{"formula": "wurtzite GaN", "sg": "#186", "case": "complex formed by indium substituting for gallium and a gallium monovacancy, charge 0, spin 3/2, about Cs symmetry, nucleus: Ga with 4 N at 1.92 to 1.95 Å, 3.88 Å from the atom with the most spin, mean of 2 alike", "xc": "HSE06 hybrid DFT", "remark": "the isotropic part lacks core polarization", "principal ⁶⁹Ga hyperfine value (smallest in size) [MHz]": -33.0, "principal ⁶⁹Ga hyperfine value (middle in size) [MHz]": -33.5, "principal ⁶⁹Ga hyperfine value (largest in size) [MHz]": -34.1}
{"formula": "beta-Ga2O3", "sg": "#12", "case": "rhenium substituting for gallium, charge +3, spin 1/2, on the Ga site with 6 O at a mean 2.00 Å, about Cs symmetry, nucleus: Ga with 4 O at 1.80 to 1.99 Å, 3.44 Å from the atom with the most spin", "xc": "HSE06 hybrid DFT", "remark": "the isotropic part lacks core polarization", "principal ⁶⁹Ga hyperfine value (smallest in size) [MHz]": 6.27, "principal ⁶⁹Ga hyperfine value (middle in size) [MHz]": 6.36, "principal ⁶⁹Ga hyperfine value (largest in size) [MHz]": 7.43}